Computed values

LaIrCuGa$_{5}$ [Imm2, No. 44] by r2SCAN → occupation n_3d per Cu atom 9.6, centre of gravity of the occupied Cu 3d states with respect to the Fermi energy -3.97 eV, occupation n_4s per Ga atom 1.1, centre of gravity of the occupied Ga 4s states with respect to the Fermi energy -6.79 eV, occupation n_4p per Ga atom 2.1, centre of gravity of the occupied Ga 4p states with respect to the Fermi energy -3.88 eV
C$_{14}$H$_{26}$Cl$_{4}$Hg$_{2}$N$_{2}$O$_{4}$P$_{2}$S$_{2}$ [P$\bar{1}$, No. 2] by r²SCAN+rVV10 → occupation n_3p per S atom 4.5, VBM-referenced center of mass of the occupied S 3p partial DOS -2.72 eV, occupation n_3p per Cl atom 5.6, VBM-referenced center of mass of the occupied Cl 3p partial DOS -2.15 eV
La2Mg15Ag2 [R-3m] by r2SCAN → occupation n_5d per La atom 3.0, centre of gravity of the occupied La 5d states with respect to the Fermi energy -1.18 eV, occupation n_4f per La atom 0.1, centre of gravity of the occupied La 4f states with respect to the Fermi energy -0.85 eV, occupation n_4d per Ag atom 9.9, centre of gravity of the occupied Ag 4d states with respect to the Fermi energy -4.69 eV
FrReO$_{4}$ [I4$_{1}$/a, No. 88] by r2SCAN → occupation n_5d per Re atom 3.9, VBM-referenced center of mass of the occupied Re 5d partial DOS -3.65 eV, occupation n_2p per O atom 4.7, VBM-referenced center of mass of the occupied O 2p partial DOS -1.47 eV
YAgAu2Al2 [P-3m1] by r2SCAN → occupation n_4d per Y atom 2.1, centre of gravity of the occupied Y 4d states with respect to the Fermi energy -2.49 eV, occupation n_4d per Ag atom 9.8, centre of gravity of the occupied Ag 4d states with respect to the Fermi energy -5.56 eV, occupation n_5d per Au atom 9.6, centre of gravity of the occupied Au 5d states with respect to the Fermi energy -5.60 eV
Ba$_{8}$Sb$_{4}$OF$_{2}$ [I4/mmm, No. 139] by r²SCAN+rVV10 → occupation n_5p per Ba atom 6.0, VBM-referenced center of mass of the occupied Ba 5p partial DOS -13.54 eV, occupation n_5s per Sb atom 1.8, VBM-referenced center of mass of the occupied Sb 5s partial DOS -7.80 eV, occupation n_5p per Sb atom 4.9, VBM-referenced center of mass of the occupied Sb 5p partial DOS -0.95 eV
AcUHfS$_{6}$ [P$\bar{3}$1c, No. 163] by r²SCAN+rVV10 → occupation n_6d per Ac atom 1.5, occupation n_5f per Ac atom 0.4, VBM-referenced center of mass of the occupied Ac 5f partial DOS -2.85 eV, occupation n_6d per U atom 2.6, occupation n_5f per U atom 2.8, VBM-referenced center of mass of the occupied U 5f partial DOS -0.90 eV
C16H12N2O [P21] by r²SCAN+rVV10 → occupation n_2p per N atom 3.1, VBM-referenced center of mass of the occupied N 2p partial DOS -5.07 eV
NaTlTcBr6 [P-31c] by r²SCAN+rVV10 → occupation n_6s per Tl atom 1.9, VBM-referenced center of mass of the occupied Tl 6s partial DOS -3.65 eV, occupation n_6p per Tl atom 0.8, occupation n_4d per Tc atom 5.3, VBM-referenced center of mass of the occupied Tc 4d partial DOS -3.11 eV, occupation n_4p per Br atom 5.4
Sc$_{2}$NbMn$_{5}$B$_{2}$ [P4/mbm, No. 127] by r2SCAN → occupation n_3d per Sc atom 1.9, centre of gravity of the occupied Sc 3d states with respect to the Fermi energy -1.94 eV, occupation n_4d per Nb atom 4.4, centre of gravity of the occupied Nb 4d states with respect to the Fermi energy -2.25 eV, occupation n_3d per Mn atom 5.7, centre of gravity of the occupied Mn 3d states with respect to the Fermi energy -2.39 eV
LiCu$_{2}$MnCl$_{6}$ [C2/c, No. 15] by r²SCAN+U → occupation n_3d per Cu atom 9.6, centre of gravity of the occupied Cu 3d states with respect to the Fermi energy -1.46 eV, occupation n_3d per Mn atom 5.2, centre of gravity of the occupied Mn 3d states with respect to the Fermi energy -3.47 eV, occupation n_3p per Cl atom 5.6, centre of gravity of the occupied Cl 3p states with respect to the Fermi energy -3.22 eV
C$_{14}$H$_{14}$N$_{2}$O$_{4}$ [P$\bar{1}$, No. 2] by r²SCAN+rVV10 → occupation n_2p per C atom 2.7, VBM-referenced center of mass of the occupied C 2p partial DOS -4.61 eV, occupation n_1s per H atom 0.7, VBM-referenced center of mass of the occupied H 1s partial DOS -5.38 eV, occupation n_2p per O atom 4.7, VBM-referenced center of mass of the occupied O 2p partial DOS -3.08 eV